[PBEsol] Ba2SrTeO6 in #148: lowest optical phonon at the zone centre (negative if imaginary) = 37.64 cm⁻¹